DFT results

We ran HLE17 on monoclinic GaAlB$_2$As$_2$P$_2$ (Pm) and found that its conduction-band effective mass is 0.21 m₀.
When rhombohedral Li$_2$MgZnH$_6$ (R3) is calculated with HISS, the conduction-band effective mass is 0.41 m₀.
When rhombohedral NaAsTe$_2$ (R$\bar{3}$m) is calculated with GGA-PBEsol, the conduction-band effective mass is 0.11 m₀.
We ran GAM on rhombohedral PbBi$_2$S$_4$ (R$\bar{3}$m) and found that its conduction-band effective mass is 0.27 m₀.